DFT results

- diamond (carbon), substitutional W atom (W_{C}), charge 0, spin 1, about Td symmetry, nucleus: C with 4 C at 1.52 to 1.55 Å, 3.94 Å from the atom with the most spin, mean of 12 alike: DD-PBE0 on HSE06 geometries ¹³C isotropic hyperfine parameter a_iso 1.57 MHz, ¹³C anisotropic hyperfine parameter b (A∥ = a + 2b) 0.45 MHz, Voronoi spin population of the atom 0.004 electrons
- 4H-SiC (P63mc), Zn on Si's site, 4H polytype, charge -1, spin 1/2, on the hexagonal site of Si, about Cs symmetry, nucleus: C with 4 Si at 1.88 to 1.90 Å, 6.32 Å from the atom with the most spin, mean of 2 alike: PBEsol on HSE06 geometries (remark: a mean over unlike nuclei or directions) ¹³C isotropic hyperfine parameter a_iso 3.63 MHz, ¹³C anisotropic hyperfine parameter b (A∥ = a + 2b) 3.17 MHz, Voronoi spin population of the atom 0.028 electrons